Calculated properties

- Nb3Se2 (I4/mmm): r²SCAN+rVV10 NN Nb–Se separation 2.69 Å
- IrGaMnO6 (C2/c): r²SCAN+U (remark: may be too low, without LO-TO splitting) highest phonon frequency ω_max 694 cm^-1